| Formula | Space group | System | Method | Remark | Result |
|---|---|---|---|---|---|
| Si–N bond-breaking step in wet etching of silicon nitride by aqueous F⁻ (SiF-NH at one corner of a Si4(NH)6 cage cluster, H at the others) | - | 3 further explicit waters, etchant at 1 mol/L, associative path | ωB97M-V/C-PCM//B3LYP-D4 | this method missed its lab check; the change with temperature is unreliable; ωB97M-V's Si-N barriers are far below those from measured etch rates | base-10 logarithm of the per-bond Eyring rate in s⁻¹ at 80 °C and an etchant concentration of 1 mol L⁻¹ 1.9 |
| β-silicon nitride | P63/m, hexagonal | silicon-site mercury, in its lowest form at each charge | HSE06 | not checked against measurements | ΔV_rel (q = -1, E_F = E_V) 15.3 Å³; charge-state -1 relaxation volume, Fermi level pinned to the conduction band edge 13.1 Å³ |
| Mo(NH3)Br4 adsorbed on the Mo/N-terminated (001) surface of β-Mo2N | - | - | rev-vdW-DF2 | this method missed its lab check | ΔE_f [Mo(s), HBr(g), NH3(g), H2(g) reference] -7.82 eV |
| IrF3 adsorbed on the Ir(211) surface | - | - | RPBE//rev-vdW-DF2 | the same calculation in rev-vdW-DF2 missed its lab check on binding energies; some starts fell apart, so it may be short-lived | Gibbs adsorption energy within the harmonic approximation at 200 °C and 10 Pa -1.73 eV; Gibbs adsorption energy within the harmonic approximation at 300 °C and 10 Pa -1.44 eV; Gibbs adsorption energy within the harmonic approximation at 400 °C and 10 Pa -1.16 eV |